DFT results

With DFT-LDA, we obtain for Pb₄SSe₂Te (Pmmm) a formation energy of -0.5 eV per atom.
With SevenNet-0 (machine-learned potential), we obtain for LuSc3Ga2Al2O12 (R3) a volume of 11 Å³ per atom.
With PBE+D3(BJ), we obtain for HfPI (P3m1) a highest zone-centre vibration of the computed cell of 328.6 cm⁻¹.
Calculations on a (1 0 0) slab of VO₂(R) (slab thickness = 6.8 Å) with DFT (PBEsol) yield a density of states within about 0.2 eV of the Fermi level of 0.428 states/eV per atom, a spin polarisation near the Fermi level of 75.88 % and a largest spin moment on one atom of 1.443 μB.
With r2SCAN+rVV10, we obtain for an atomically thin sheet of ordered Bi₂S₁.₅Se₁.₅ (Pm) (layer count 2) (remark: doubtful) an ionization energy of 5.6 eV.
Calculations on a (100) thin film of BaIn₄ (thickness of about 7 Å, with substitution of the outermost In by Al) with DFT (PBEsol) yield a mean distance to the nearest neighbour of 2.979 Å, a height between the outermost atoms of 4.876 Å and a distance from a replaced site to the nearest atom of the rest of the film of 2.793 Å.
With DFT (PBEsol), we obtain for the (0 0 1) Ba₂HfO₄ surface (I4/mmm) (slab thickness = 13.5 Å) an electron affinity of 0.8 eV.
Calculations on the (1 0 0) Pb₄SnSe₅ surface (I4/mmm) (slab thickness = 8.8 Å) with r2SCAN meta-GGA yield an electron affinity of 3.6 eV.
With CHGNet 0.3.0 (machine-learned potential), we obtain for Ca₂Zn₂S₃Se (P3m1) a volume of 26 Å³ per atom.
Calculations on the (1 0 0) ferroelectric orthorhombic HfO₂ surface (slab thickness = 7.9 Å) with HSE03 (remark: doubtful: the cells may differ in a second way, such as a distortion that only some of them made, so their differences needn't come from the stated change) yield a calculated smallest direct gap of 5.288 eV. When bulk HfO2 (phase not stated) is measured, the smallest direct gap is 5.9 eV.
With DFT (PBE), we obtain for the (100) surface of TiIrSi2 (Pmn21) (3.9 Å film) a density of states within about 0.2 eV of the Fermi level of 0.973 states/eV per atom.
Calculations on ordered Ge₀.₂₅Si₀.₇₅O₂ (Immm) with DFT (PBEsol) yield a calculated band gap of 3.8 eV.
Calculations on C (Fd3̄m) with HSE06@PBE yield a calculated widest gap near the Fermi level of 5.241 eV and a calculated gap between filled and empty levels of 5.241 eV. Measurements on it find a band gap of 5.47 eV (diamond, undoped).
Calculations on the (112̄0) Cd₃S₂Se surface (P3m1) (slab thickness = 8.5 Å) with r2SCAN meta-GGA (remark: doubtful: it includes the strain energy of another functional's geometry) yield a surface energy of 0.4 J/m².
Calculations on the (101̄0) w-BN surface (slab thickness = 11.1 Å) with DFT (PBE) yield an electron affinity of 2.6 eV. As measured, BN (cubic, F-43m) has an electron affinity of -0.3 eV.
With r2SCAN meta-GGA, we obtain for a sheet of GeSSe (P2/m) (2 layers) an ionization energy of 5.9 eV.
Calculations on the (112̄0) CoAg surface (R3̄m) (slab thickness = 6.8 Å) with DFT (PBE) yield a mean distance to the nearest neighbour of 2.505 Å, a distance between the film's outermost nuclei of 5.735 Å and a shortest distance between two atoms of 2.266 Å.
With vdW-DF-C09, we obtain for an atomically thin sheet of ScBiSb₂Se₃Te₃ (Pm) (1 monolayer) (remark: doubtful) an ionization energy of 5.6 eV.
With PBE0@PBE, we obtain for a (110) thin film of KCl (thickness of about 11 Å, with substitution of the outermost K by Na) an electron affinity of 1.8 eV.
Calculations on the (100) surface of WGeSi (I4mm) (4.9 Å film) with DFT (PBE) (remark: doubtful: it includes the strain energy of another functional's geometry) yield a surface energy of 2.1 J/m².
With r2SCAN meta-GGA, we obtain for Sb2Te3 (R-3m) (remark: doubtful: it includes the strain energy of another functional's geometry) a formation energy of -0.1 eV per atom. When it is measured, the formation enthalpy is -56.5 kJ/mol, or -0.117 eV/atom (rhombohedral, 298 K).
Calculations on PbWS₄ (I4₁/a) with DFT-LDA yield a calculated band gap of 0.6 eV.
Calculations on In2Ga2As3Sb (R3m) with DFT (PBE) (remark: doubtful) yield a density of states within about 0.4 eV of the Fermi level of 0.044 states/eV per atom.
With DFT (PBE), we obtain for Fe₅Rh₄Co (P4/m) a lattice constant a of 6.638 Å and a lattice constant c of 2.986 Å.
With MACE-MPA-0+D3(BJ) (machine-learned potential), we obtain for the neutral Ga self-interstitial in ScGa₂AlN₄ (P4̄2m) (32-atom cell, chemical potentials of the pure elements) a formation energy of 4.1 eV.
With DFT (PBEsol), we obtain for the (1 1 0) MnV surface (Pm3̄m) (slab thickness = 12.1 Å) (remark: doubtful) a work function of 4.8 eV.
Calculations on the (1 0 0) Al₃As₂Bi surface (I4̄m2) (slab thickness = 8.3 Å) with DFT (PBE) yield an ionization energy of 4.5 eV.
Calculations on TiSiO₄ (Pmc2₁) with SevenNet-l3i5 (machine-learned potential) yield a bulk modulus of 17 GPa.
With r2SCAN meta-GGA, we obtain for the neutral Ga self-interstitial in GaAl₂AsSb₂ (P1) (24 atoms per supercell) a calculated widest gap near the Fermi level of 0.354 eV and a calculated gap between filled and empty levels of 0.000 eV.
Calculations on ordered In₀.₅Al₀.₅Sb (R3m) with DFT-LDA yield a lattice constant a of 4.449 Å and a lattice constant c of 21.79 Å.
With DFT (PBE), we obtain for the (1 0 0) Al₃P₂As surface (I4̄m2) (slab thickness = 9.9 Å) a calculated band gap of 0.9 eV.
Calculations on the neutral O self-interstitial in BaMnO₃ (Pm3̄m) (40-atom cell, chemical potentials of the pure elements) with r2SCAN meta-GGA (remark: doubtful: it includes the strain energy of another functional's geometry) yield a formation energy of 2.8 eV.